First-principles data

DFT-r2SCAN gives cubic Nb6FeCo (Pm-3) an average atomic basin volume of niobium from Bader analysis of 16.4 Å³, an average atomic basin volume of cobalt from Bader analysis of 16.9 Å³ and an average atomic basin volume of iron from Bader analysis of 16.4 Å³.